DFT results

Crystal	Symmetry	Case	Theory	Work function [eV]
lanthanum iridium silicide LaIr3Si7	R-3c, #167	(11-23) surface, top layer La, then Si	r2SCAN	3.24